Computed values

r²SCAN run on aluminum tantalate (Cmmm) finished: lattice parameter along the a axis = 6.384 angstrom, lattice parameter b = 6.493 angstrom, cell parameter along the c axis = 2.991 angstrom, ρ = 7.284 g/cm3, mean nearest-neighbour distance = 1.939 angstrom, avg. distance from Ta to its 6 NNs = 1.983 angstrom [expt.: AlTaO4 (alumotantite, Pbcn): density 7.47 g/cm³]
GGA-PBEsol run on Co2TaTiSi2 (Pmn21) finished: lattice parameter along the a axis = 3.637 angstrom, lattice parameter b = 6.107 angstrom, cell parameter along the c axis = 6.891 angstrom, ρ = 8.740 g/cm3, mean nearest-neighbour distance = 2.367 angstrom, smallest interatomic separation = 2.254 angstrom
GGA-PBEsol run on HfBaO2 (R3m), (11-20) slab, 7.3 Å slab finished: surface energy γ = 0.16 J m⁻²
PBE0@PBE run on BiSbSTe2 (R3m), sheet, 2 layers (remark: doubtful) finished: ionisation energy = 5.24 eV